compound; space group; case; theory; remark; magnetic moment per atom [Bohr magnetons per atom]; lab value
cubic AlCoIrZr; #216; ε_biax = +1.2% in the (001) plane; r2SCAN; -; 0.2; -
tetragonal CoFe3Mn2; #123; at p = 2.5 GPa; PBEsol; doubtful; 0.4; -
orthorhombic Co5Ta; #65; -; r2SCAN+SOC; -; 1.1; -
half-Heusler MnRhSb; -; -; PBEsol+SOC; -; 1.1; saturation moment per atom 1.21 μB (C1_b half-Heusler)
tetragonal AsCuNaO4; #82; -; HSE06; -; 0.1; -
orthorhombic Ag2NiS4Sn; #42; -; HSE06; -; 0.0; -
Mn2NiGe; P4/mmm; -; LDA; -; 1.4; -
TiAgF6; P-1; -; vdW-DF; -; 0.1; -
CoPd3; I4/mmm; -; LDA; -; 0.7; CoPd3 (phase not stated): saturation moment per atom 0.85 μB (extrapolated to 0 K and infinite field, magnetic induction)
CdCoCu4O6; Pmm2; -; r2SCAN; "not the ground state; doubtful"; 0.1; -
cubic CoGeIrMn; #216; at p = 12 GPa; LAK; -; 1.3; -
tetragonal Cr7Ir; #139; -; PBEsol+SOC; doubtful; 0.3; -
cubic MnOZr3; #221; under uniaxial strain of -3% in the [110] direction, other dimensions fixed; r2SCAN+rVV10; -; 0.5; -
tetragonal Ag3PdTi4; #123; in the Sc4PdAg3 lattice; AM05; -; 0.5; -
Sc2VAlN; P4/mmm; -; LDA+SOC; -; 0.1; -
CaFeRuGe2; I-4m2; -; r2SCAN; -; 0.5; -
orthorhombic Cu2O3S3Si2; #25; -; HSE06+D3(BJ); -; 0.2; -
magnetite (Fe3O4); #227; at p = 15 GPa; r2SCAN+rVV10; doubtful: the run may have ended in a false, metastable or unconverged electronic or spin state; 2.0; Fe3O4 (Fd-3m) at ambient pressure: saturation moment per atom 0.586 μB (approximate)
Ru2Ni2GeSi; P4mm; on the lattice of Pt2Ni2GeSi; HSE06; -; 0.6; -
Fe2CoSn3; Cmmm; -; r2SCAN; -; 1.1; -
trigonal Ag2CoCu2; #156; at p = 16 GPa; r2SCAN; -; 0.4; -
MgCu2-type Co2La; -; -; vdW-DF-C09; -; 0.1; -
tetragonal CoNNi2Pd; #123; -; HSE12s; -; 0.8; -
rhombohedral Mo3Se8Sn; #148; -; v2-sregTM; -; 0.4; -
cubic AuCuEr2; #225; -; r2SCAN; -; 1.4; -
cubic FeMn2Si; #216; -; HISS; "not the ground state; doubtful: the cell isn't fully relaxed"; 2.7; -
tetragonal MoSi6Zr; #123; in the ZrMoAl6 lattice; PBEsol; -; 0.0; -
cubic CoFeRhSi; #216; +1% [001] uniaxial strain; HSE12s; -; 1.5; -
cubic AlCo3; #225; -; AM05; -; 1.0; -
rhombohedral F6MoV; #148; +0.75% [11-20] uniaxial strain; r2SCAN; -; 0.6; -
MnFeZnAl3; I4/mmm; on the lattice of MnFeAgAl3; HSE06; -; 1.0; -
tetragonal Al3CaFe2; #123; -; r2SCAN+rVV10; -; 0.8; -